| formula | case | method | remark | result |
|---|---|---|---|---|
| hydroxylated bixbyite Y2O3(111) surface with 3.1 bridging OH/nm² | band of the symmetric C-H stretch of CH3 bonded to Si (3 modes per cell) at the reacting site after the step O-H* + SiMe3(NMe2) → O-SiMe3* + HNMe2, supercell cross-section 1.9 nm² | r²SCAN+rVV10 | the product may have lower forms | average interatomic distance in the bonds that stretch 1.098 Å; Cartesian interatomic force constant along the bond 29.3 eV/Å² |
| LaCl3(10-10) | reaction La(PF3)* + 3 Cl* → La vacancy + LaCl3(PF3)(g) at a top La atom (originally bonded to 8 Cl), 1.96 nm^2 surface supercell | rev-vdW-DF2//r²SCAN+rVV10 | not checked against measurements | desorption energy (E_des) of the etch product 4.51 eV |